LuTeAt [#59]
functional: r2SCAN with spin–orbit coupling
spin splitting of the valence band: 0.00 meV
valence-band spin-splitting constant: 0.00 eV Å
energy separation of the spin-split conduction bands: 0.00 meV
CB spin-splitting coefficient α: 0.00 eV Å

Sc5Ru4Zn [P4/mmm]
functional: r2SCAN
remark: metallic, and in good metals electrons carry most of the heat
ratio of bulk to shear moduli (K/G): 2.39
longitudinal speed of sound: 5.36 km s⁻¹
shear sound velocity: 2.78 km s⁻¹
mean sound velocity v_m: 3.11 km s⁻¹
Debye temperature: 362 K
amorphous limit of the lattice thermal conductivity: 0.93 W/m·K

K2Au [#140]
functional: r2SCAN
volume per atom: 40.5 A^3/atom

SrNiAl3 [#62]
functional: r2SCAN
volume per atom: 19.0 A^3/atom

NaCu2MnBr6 [#15]
functional: r2SCAN+U+rVV10
average volume of sodium atoms by Bader partitioning: 9.0 Å^3
average volume of copper atoms by Bader partitioning: 14.9 Å^3
average volume of manganese atoms by Bader partitioning: 12.2 Å^3
average volume of bromine atoms by Bader partitioning: 34.2 Å^3

Mg3Rh4Zn [R-3m]
functional: r2SCAN
wavelength at the reflectance minimum: 500 nm
dip reflectivity R_dip: 48 %

K3PmHo2S6 [#12]
functional: r2SCAN+rVV10
hole effective mass along the a axis: 0.64 m_0
m*_h,b: 0.64 m_0
hole effective mass m_h* normal to the (001) plane: 3.6 m_0

LuMg3Rh4 [#166]
functional: r2SCAN
d_NN(Mg–Rh): 2.64 Å
d_NN(Lu–Rh): 2.75 Å

LaRh2GaAs [#129]
functional: r2SCAN
B_0: 138 GPa

LaAuAl4Ge2 [R-3m]
functional: r2SCAN
second-order elastic constant C11: 167 GPa
second-order elastic constant C12: 54.5 GPa
second-order elastic constant C13: 48.3 GPa
second-order elastic constant C33: 160 GPa
second-order elastic constant C44: 48.7 GPa
second-order elastic constant C14: 13.1 GPa

Ba6RhPtAu [#163]
functional: r2SCAN
average volume of barium atoms by Bader partitioning: 42.3 Å^3
average volume of rhodium atoms by Bader partitioning: 44.1 Å^3
average volume of platinum atoms by Bader partitioning: 44.7 Å^3
average volume of gold atoms by Bader partitioning: 53.3 Å^3

NbNi9In2 [#123]
functional: r2SCAN
net spin moment: 0.06 Bohr magnetons per atom

BaPt2SnSb [#129]
functional: r2SCAN
imaginary part of the interband dielectric function at 0.5 eV: 46
imaginary part of the interband dielectric function at 0.75 eV: 29
imaginary part of the interband dielectric function at 1 eV: 21
imaginary part of the interband dielectric function at 1.25 eV: 21
imaginary part of the interband dielectric function at 1.5 eV: 17
imaginary part of the interband dielectric function at 2 eV: 12

C12H10Eu2O16 [P-1]
functional: r2SCAN+rVV10
effective mass of electrons: 42.00 m_0

CsTlAl2Cl8 [#148]
functional: r2SCAN+rVV10
electron mass m* in the basal (ab) plane: 0.63 m_0
electron m* (∥ c): 0.93 m_0

Hf2CuGe2 [#12]
functional: r2SCAN
second-order elastic constant C11: 246 GPa
second-order elastic constant C12: 111 GPa
second-order elastic constant C13: 70.9 GPa
second-order elastic constant C22: 226 GPa
second-order elastic constant C23: 124 GPa
second-order elastic constant C33: 258 GPa

LaTaVGe2 [I-4m2]
functional: r2SCAN
d_NN(Ta–Ge): 2.62 Å
d_NN(V–Ge): 2.62 Å
d_NN(La–Ge): 3.19 Å

Cu3NiSe4 [#215]
functional: r2SCAN
d_NN(Ni–Se): 2.29 Å
d_NN(Cu–Se): 2.37 Å

PO2F (phosphorus dioxide fluoride) [#19]
functional: r2SCAN+rVV10
d_NN(P–O): 1.44 Å
d_NN(P–F): 1.52 Å

CaCu4Si2 [Cmmm]
functional: r2SCAN
second-order elastic constant C44: 68.4 GPa
second-order elastic constant C55: 32.3 GPa
second-order elastic constant C66: 76.2 GPa

Au5In4Ga [#1]
functional: r2SCAN
mean atoms-in-molecules (AIM) charge on Au: -0.70 e
mean atoms-in-molecules (AIM) charge on In: 0.73 e
mean atoms-in-molecules (AIM) charge on Ga: 0.59 e

V3Mn8Ga [#156]
functional: r2SCAN
net spin moment: 0.22 Bohr magnetons per atom

BaFe4InO7 [#4]
functional: r2SCAN+U
Ba 5p PDOS per atom integrated over occupied states: 5.9
occupied Ba 5p band center relative to the valence band maximum: -12.57 eV
Fe 3d PDOS per atom integrated over occupied states: 6.1
occupied Fe 3d band center relative to the valence band maximum: -4.23 eV
In 5s PDOS per atom integrated over occupied states: 0.5
occupied In 5s band center relative to the valence band maximum: -6.56 eV

Pb2(CO3)F2 [#60]
functional: r2SCAN
elastic shear modulus: 21.1 GPa
Young's modulus: 56.3 GPa
ν: 0.33
crystallographic density D_x: 7.40 g/cm3
K: 53.4 GPa
universal anisotropic index: 0.34

CaMgSi2 [#62]
functional: r2SCAN
ρλ product along the least favorable axis: 58.0 ×10⁻¹⁶ Ω m²

zircon-type PbThV2O8 [#119]
functional: r2SCAN
volume per atom: 15.0 A^3/atom

KCaMoCl6 [#163]
functional: r2SCAN+U+rVV10
magnitude of e²qQ/h at the Ca site: 0.977 MHz
max. NQR freq. (Ca): 0.209 MHz
zz component of the Mo electric-field-gradient tensor in its principal axis system: -0.199 ×10²¹ V/m²
asymmetry parameter of the electric field gradient at Mo: 0.00
magnitude of e²qQ/h at the Mo site: 0.106 MHz
max. NQR freq. (Mo): 0.032 MHz

LaAlSi2 [#62]
functional: r2SCAN
lanthanum 5d density of states at the Fermi energy per eV per lanthanum atom: 0.54
lanthanum 4f density of states at the Fermi energy per eV per lanthanum atom: 0.16
aluminum 3p density of states at the Fermi energy per eV per aluminum atom: 0.19
silicon 3p density of states at the Fermi energy per eV per silicon atom: 0.21

LaRh6SiAs3 [#187]
functional: r2SCAN
d_NN(Rh–As): 2.46 Å
d_NN(Rh–Si): 2.46 Å
d_NN(La–As): 3.08 Å

SrSbO2F [P21/m]
functional: r2SCAN
effective hole mass along a direction 2° from the a axis: 0.55 m_0
m*_h,b: 1.1 m_0
valence-band hole effective mass at an angle of 2° to the reciprocal axis c*: 7.4 m_0

BaGa2(P2O7)2 [#2]
functional: r2SCAN shifted to the HSE06 gap
long-wavelength index of refraction: 1.62
ε_inf: 2.62
refractive index at 589 nm: 1.63
long-wavelength birefringence: 0.020
birefringence at 589 nm: 0.021
Abbe number V_d: 79

Mg2MnNi2 [#71]
functional: r2SCAN
CIE L*: 80
a* value: 1
CIELAB b*: 6
C*_ab: 6